crystal & space group & system & functional & remark & result \\
\hline
TaW2Mo8 & C2/m & (110) surface, 4.1 Å film & PBEsol & - & mean density of states in a window of roughly ±0.2 eV centred on E$_F$ 0.972 states/eV per atom \\
VPt$_4$Pd$_2$ intermetallic & C2/m, #12 & (110)-oriented surface, t$_{film}$ = 3.5 Å & r2SCAN & - & mean density of states in a window of roughly ±0.2 eV centred on E$_F$ 0.806 states/eV per atom \\
ZrTiAs2 & R3m & (11-20) surface, 3.7 Å film & MS-B86bl & - & mean density of states in a window of roughly ±0.2 eV centred on E$_F$ 0.674 states/eV per atom \\
Ti$_2$Fe intermetallic & I4/mmm, #139 & (101)-oriented surface, t$_{film}$ = 8.4 Å & HSE06 & - & mean density of states in a window of roughly ±0.2 eV centred on E$_F$ 0.573 states/eV per atom \\
(010)-oriented lithium ozonide surface & Imm2, #44 & t$_{film}$ = 12.4 Å & optB88-vdW & - & mean density of states in a window of roughly ±0.2 eV centred on E$_F$ 0.199 states/eV per atom \\
Ta$_4$Au intermetallic & - & (001)-oriented film, approximately 11 Å thick, {110} in cubic notation & BLYP & - & mean density of states in a window of roughly ±0.2 eV centred on E$_F$ 0.842 states/eV per atom \\
TaPd intermetallic & P4/mmm, #123 & - & r2SCAN+SOC & - & mean density of states in a window of roughly ±0.2 eV centred on E$_F$ 0.743 states/eV per atom; mean carrier speed at the Fermi energy 5.353 10⁵ m/s \\
W$_2$RuIr$_4$Cu intermetallic & P3m1, #156 & (11$\bar{2}$0)-oriented surface, t$_{film}$ = 4.1 Å & r2SCAN+SOC & - & mean density of states in a window of roughly ±0.2 eV centred on E$_F$ 1.140 states/eV per atom \\
ZrTa$_2$Fe$_3$ intermetallic & P4/mmm, #123 & - & r2SCAN & - & mean density of states in a window of roughly ±0.2 eV centred on E$_F$ 0.631 states/eV per atom; DOS spin polarization near E$_F$ 41.53 %; maximum local spin moment 1.443 μB \\
Zr$_4$GeC$_2$As & - & (11$\bar{2}$0)-oriented film, approx. thickness 8 Å, Hf instead of the outermost Zr & optB88-vdW & - & mean density of states in a window of roughly ±0.2 eV centred on E$_F$ 0.415 states/eV per atom \\
WIr$_5$Al$_4$ intermetallic & P4/mmm, #123 & (110)-oriented surface, t$_{film}$ = 8.2 Å & PBEsol & doubtful & mean density of states in a window of roughly ±0.2 eV centred on E$_F$ 0.580 states/eV per atom \\
BaSr$_2$Zn intermetallic & - & (110)-oriented film, thickness ≈ 8 Å, indices referred to the ordered cell, Ca substituted for the outermost Ba & r2SCAN & doubtful & mean density of states in a window of roughly ±0.2 eV centred on E$_F$ 1.148 states/eV per atom \\
HfVGe (hafnium vanadium germanide) & P4/nmm, #129 & (100)-oriented surface, t$_{film}$ = 14.6 Å & vdW-DF3-opt1 & - & mean density of states in a window of roughly ±0.2 eV centred on E$_F$ 0.690 states/eV per atom \\
Ti$_3$RuPd$_4$ intermetallic & P4/mmm, #123 & (110)-oriented surface, t$_{film}$ = 4.5 Å & BEEF-vdW & - & mean density of states in a window of roughly ±0.2 eV centred on E$_F$ 0.852 states/eV per atom \\
Ba$_2$CuO$_4$ (barium copper oxide) & I4/mmm, #139 & (001)-oriented surface, t$_{film}$ = 19.1 Å & rev-vdW-DF2 & - & mean density of states in a window of roughly ±0.2 eV centred on E$_F$ 0.693 states/eV per atom \\
GdIr$_2$Si$_2$ (gadolinium iridium silicide) & I4/mmm, #139 & (100)-oriented surface, t$_{film}$ = 6.1 Å & r2SCAN & not the ground state & mean density of states in a window of roughly ±0.2 eV centred on E$_F$ 0.534 states/eV per atom; DOS spin polarization near E$_F$ 20.44 %; maximum local spin moment 7.196 μB \\
LaYAg2 & Fm-3m & - & r2SCAN & - & mean density of states in a window of roughly ±0.2 eV centred on E$_F$ 0.691 states/eV per atom; mean carrier speed at the Fermi energy 4.043 10⁵ m/s \\
TiNbO$_4$ (titanium niobium oxide) & - & (110)-oriented film, approximately 7 Å in thickness, {100}-oriented in the parent tetragonal frame, sulfur in place of the outermost oxygen & HSE06 & - & mean density of states in a window of roughly ±0.2 eV centred on E$_F$ 0.248 states/eV per atom \\
YAuBi$_2$ intermetallic & P4/nmm, #129 & (101)-oriented surface, t$_{film}$ = 8.3 Å & mTASK & - & mean density of states in a window of roughly ±0.2 eV centred on E$_F$ 0.394 states/eV per atom \\
Zr2ZnC & Cmcm & (001) surface, 6.8 Å film & AM05 & - & mean density of states in a window of roughly ±0.2 eV centred on E$_F$ 0.566 states/eV per atom \\
YSc$_2$Pd$_3$ intermetallic & P4/mmm, #123 & (101)-oriented surface, t$_{film}$ = 9.4 Å & HSE06 & - & mean density of states in a window of roughly ±0.2 eV centred on E$_F$ 0.459 states/eV per atom \\
Fe$_7$Co$_2$ intermetallic & P$\bar{3}$m1, #164 & (10$\bar{1}$0)-oriented surface, t$_{film}$ = 3.4 Å & r2SCAN & - & mean density of states in a window of roughly ±0.2 eV centred on E$_F$ 0.654 states/eV per atom; DOS spin polarization near E$_F$ -66.14 %; maximum local spin moment 3.101 μB \\
CoPt$_4$Ni intermetallic & P4/mmm, #123 & (110)-oriented surface, t$_{film}$ = 7.7 Å & r2SCAN+rVV10 & - & mean density of states in a window of roughly ±0.2 eV centred on E$_F$ 0.969 states/eV per atom; DOS spin polarization near E$_F$ -42.88 %; maximum local spin moment 2.310 μB \\
Ti$_3$Zn$_2$Ga intermetallic & P4/mmm, #123 & (110)-oriented surface, t$_{film}$ = 7.9 Å & LDA & - & mean density of states in a window of roughly ±0.2 eV centred on E$_F$ 1.238 states/eV per atom \\
(100)-oriented zirconium monosulfide surface & P4/nmm, #129 & t$_{film}$ = 12.5 Å & HSE06 & - & mean density of states in a window of roughly ±0.2 eV centred on E$_F$ 0.383 states/eV per atom \\
W4Ni3 & Cm & (010) surface, 5.3 Å film & r2SCAN+rVV10 & doubtful: the cells may differ in a second way, such as a distortion that only some of them made, so their differences needn't come from the stated change & mean density of states in a window of roughly ±0.2 eV centred on E$_F$ 0.945 states/eV per atom \\
Ca$_5$Ag intermetallic & C2/m, #12 & (010)-oriented surface, t$_{film}$ = 7.7 Å & vdW-DF2 & - & mean density of states in a window of roughly ±0.2 eV centred on E$_F$ 0.850 states/eV per atom \\
Ba$_4$PdCuZn$_2$ intermetallic & P$\bar{6}$m2, #187 & (11$\bar{2}$0)-oriented surface, t$_{film}$ = 4.5 Å & PBEsol & doubtful & mean density of states in a window of roughly ±0.2 eV centred on E$_F$ 0.848 states/eV per atom \\
Sc4BBr3Cl2 & C2/m & (010) surface, 5.4 Å film & r2SCAN & - & mean density of states in a window of roughly ±0.2 eV centred on E$_F$ 0.658 states/eV per atom \\
InBNP & Cm, #8 & - & vdW-DF2 & - & mean density of states in a window of roughly ±0.2 eV centred on E$_F$ 0.240 states/eV per atom \\
Mg$_5$Zn intermetallic & P4/mmm, #123 & (110)-oriented surface, t$_{film}$ = 4.5 Å & LDA & - & mean density of states in a window of roughly ±0.2 eV centred on E$_F$ 0.662 states/eV per atom \\
BaCu$_2$In intermetallic & P6$_3$/mmc, #194 & (10$\bar{1}$0)-oriented surface, t$_{film}$ = 7.8 Å & TASK & doubtful & mean density of states in a window of roughly ±0.2 eV centred on E$_F$ 0.404 states/eV per atom \\